Simulation summary

When the F-Sc pair (F(O)–Sc(Mg)) in Mg1 O1 (charge 0, spin 1, about Cs symmetry, nucleus: Sc with 5 O at 2.19 to 2.26 Å and 1 F at 2.34 Å, part of the defect and with the most spin) is calculated with HSE06 (remark: transition-metal guests' couplings missed their lab check; the ground state is unsure; the orbital term is left out, and may be large), the isotropic ⁴⁵Sc hyperfine coupling a is 75.7 MHz and the axial ⁴⁵Sc hyperfine coupling b (A∥ = a + 2b) is -19.1 MHz.

When a free-standing [2-1-10] NW (diameter 1.86 nm) of hexagonal C1 W1 (space group P-6m2) (modeled as a periodic W38C38 cell of 76 atoms) is calculated with RPBE on rescaled r2SCAN geometries (remark: not checked against measurements), the excess energy over the bulk crystal (0 K) is 0.546 eV/atom and the excess energy per nominal surface area (0 K) is 3.85 J/m².

When a Mo cluster of 5 atoms on the Si(111) surface, each top Si site bearing a single CH3 is calculated with r2SCAN+rVV10 (remark: this method missed its lab check; reactions weren't searched for, so a lower one may exist), the energy of a form that breaks surface bonds, relative to the lowest intact form is -5.58 eV.

When the reaction Cr(CO)6 → Cr(CO)5* + CO (neutral ligand's displacement) on hydroxylated m-HfO2(-111) (2.3 terminal OH nm⁻², 2.3 bridging OH nm⁻²) (surface supercell of 1.31 nm²) is calculated with transition-state theory on HSE06-D3(BJ)//r2SCAN+rVV10 (remark: not checked against measurements; the barrier may be largely the molecule's release from another site), the log10 of the rate of crossing the barrier in s⁻¹ (from the gas at 1 Torr, per free site, 100 °C) is -7.8, the log10 of the rate of crossing the barrier in s⁻¹ (from the gas at 1 Torr, per free site, 200 °C) is -5.8, the log10 of the rate of crossing the barrier in s⁻¹ (from the gas at 1 Torr, per free site, 300 °C) is -4.5 and the log10 of the rate of crossing the barrier in s⁻¹ (from the gas at 1 Torr, per free site, 400 °C) is -3.6.